Simulation summary

Task: estimate the PBEsol on r2SCAN geometries result for Zn diffusion via vacancies in NiSi2 (Fm-3m) (on Si's site, paired with a vacancy of Si) (remark: not checked against measurements).
Answer: solute-vacancy binding energy (positive if they attract) -0.16 eV

Task: estimate the optB86b-vdW on r2SCAN geometries result for Fe diffusion via vacancies in RuTi (Pm-3m) (on Ti's site, paired with a vacancy of Ti) (remark: not checked against measurements).
Answer: solute-vacancy binding energy (positive if they attract) -0.18 eV

Task: estimate the r2SCAN result for Sc diffusion via vacancies in NbN (P-6m2) (on Nb's site, paired with a vacancy of Nb) (remark: not checked against measurements).
Answer: solute-vacancy binding energy (positive if they attract) 0.60 eV

Q: What does RPBE on r2SCAN geometries give for Sb migration by the vacancy mechanism in Ni2Al3 (P-3m1) (on Al's site, paired with a vacancy of Al) (remark: not checked against measurements; the host rearranges differently round the pair and the lone vacancy; in the lowest pair an atom of Ni has filled the Al vacancy and left its own site empty)?
A: The solute-vacancy binding energy (positive if they attract) is 0.70 eV.

Q: What does PBEsol on r2SCAN geometries give for Bi migration by the vacancy mechanism in TiAlN2 (I41/amd) (an ordered alloy, on N's site, paired with a vacancy of N) (remark: not checked against measurements)?
A: The solute-vacancy binding energy (positive if they attract) is 1.01 eV.

Q: What does PBEsol on r2SCAN geometries give for Zr migration by the vacancy mechanism in Ta2C (P-3m1) (on Ta's site, paired with a vacancy of Ta) (remark: not checked against measurements)?
A: The solute-vacancy binding energy (positive if they attract) is 0.41 eV.

Task: estimate the optB86b-vdW on r2SCAN geometries result for Ca diffusion via vacancies in MoP (P-6m2) (on Mo's site, paired with a vacancy of Mo) (remark: not checked against measurements; a structure wasn't relaxed in its final electronic state).
Answer: solute-vacancy binding energy (positive if they attract) 0.25 eV

Task: estimate the r2SCAN result for In diffusion via vacancies in TiC (Fm-3m) (on C's site, paired with a vacancy of C) (remark: not checked against measurements).
Answer: solute-vacancy binding energy (positive if they attract) 0.11 eV

Task: estimate the PBEsol on r2SCAN geometries result for Pt diffusion via vacancies in RuSi (Pm-3m) (on Ru's site, paired with a vacancy of Ru) (remark: not checked against measurements; may not be converged with the cell's size).
Answer: solute-vacancy binding energy (positive if they attract) 0.38 eV

Task: estimate the optB86b-vdW on r2SCAN geometries result for Au diffusion via vacancies in Mo3Al (Pm-3n) (on Mo's site, paired with a vacancy of Mo) (remark: not checked against measurements).
Answer: solute-vacancy binding energy (positive if they attract) 1.40 eV

Task: estimate the PBEsol on r2SCAN geometries result for Ti diffusion via vacancies in Nb4N3 (I4/mmm) (on Nb's site, paired with a vacancy of Nb) (remark: not checked against measurements).
Answer: solute-vacancy binding energy (positive if they attract) 0.00 eV

Q: What does PBEsol on r2SCAN geometries give for Re diffusion via vacancies in NiAl (Pm-3m) (on Al's site, paired with a vacancy of Al) (remark: not checked against measurements; in the lowest pair an atom of Ni has filled the Al vacancy and left its own site empty)?
A: The solute-vacancy binding energy (positive if they attract) is 0.34 eV.

Task: estimate the PBEsol on r2SCAN geometries result for Bi migration by the vacancy mechanism in Ru2Al3 (I4/mmm) (starting from Bi on Ru's site and a vacancy of Ru, whose lowest pair has Bi moved to Al's site) (remark: not checked against measurements; the host rearranges differently round the pair and the lone vacancy).
Answer: solute-vacancy binding energy (positive if they attract) 0.72 eV

Q: What does optB86b-vdW on r2SCAN geometries give for Ga diffusion via vacancies in HfC (Fm-3m) (on Hf's site, paired with a vacancy of Hf) (remark: not checked against measurements; a lower resting form isn't counted)?
A: The solute-vacancy binding energy (positive if they attract) is 1.63 eV.

Q: What does r2SCAN give for Cd diffusion via vacancies in Ni2Si (Pnma) (on Ni's site, paired with a vacancy of Ni, axes b < a < c) (remark: not checked against measurements)?
A: The solute-vacancy binding energy (positive if they attract) is 0.37 eV.

Task: estimate the RPBE on r2SCAN geometries result for Cr migration by the vacancy mechanism in ScAl (Pm-3m) (on Sc's site, paired with a vacancy of Sc) (remark: not checked against measurements).
Answer: solute-vacancy binding energy (positive if they attract) 0.09 eV